Simulation summary

Crystal; Space group; System; Theory; Remark; Substitution energy [eV]
Ag₂CuPTe₄; I4̄, no. 82; Cd substituting for Ag (Cd_Ag) (site 2 of 2), 1 in every 8 substituted; optB88-vdW; doubtful: it includes the strain energy of another functional's geometry; -0.57
CuBS2; I-42d; Hg substituting for B, 1 in 10; LDA; doubtful: it includes the strain energy of another functional's geometry; 2.19
InGa₂P₂Sb; Imm2, no. 44; Ge substituting for P (Ge_P) (next to 4 Ga), 1 in every 10 substituted; LDA; doubtful: it includes the strain energy of another functional's geometry; 0.67
potassium niobate; Pm, no. 6; As substituting for Nb (As_Nb), 1 in every 8 substituted; HSE06; doubtful: it includes the strain energy of another functional's geometry; 6.90
In₃GaAs₂Sb₂; Pmm2, no. 25; Al substituting for In (Al_In) (site 2 of 2), 1 in every 12 substituted; N12; doubtful: it includes the strain energy of another functional's geometry; -0.07
Sr3GeN3; R-3; Sn substituting for Ge, 1 in 6; SevenNet-l3i5 (machine-learned potential); -; 0.93
rock-salt PbTe; Fm-3m; Pd substituting for Pb, 1 in 16; MACE-MPA-0 (machine-learned potential); -; 1.33
Pd₂In₃; P3̄m1, no. 164; vanadium substituting for In (6-fold site), 1 in every 18 substituted; r2SCAN; doubtful; 1.27